Calculated properties

compound  symmetry  system  theory  result
Sr6HfO8  Fm-3m  (210) surface, ending in O over Sr2HfO2, from the bulk band edges  HSE06 hybrid DFT  E_vac − E_VBM 5.55 eV
monoclinic ZrO2  -  N_O-Ti_Zr  HSE06 hybrid DFT  metastable (+2/+1) level relative to the valence band maximum 2.06 eV; metastable (+2/+1) level's depth below the conduction band minimum 3.15 eV; metastable (+1/0) level relative to the valence band maximum 2.22 eV; metastable (+1/0) level's depth below the conduction band minimum 2.99 eV; metastable (0/-1) level relative to the valence band maximum 1.72 eV; metastable (0/-1) level's depth below the conduction band minimum 3.49 eV
Zr0.75Hf0.25O2  P21/c, no. 14  substitutionally disordered alloy  r2SCAN meta-GGA  E_form -3.76 eV per atom
Cu3Au-type HfIr3(111) surface  -  HfIr3 termination above HfIr3  r2SCAN meta-GGA  surface energy γ 2.67 J m⁻²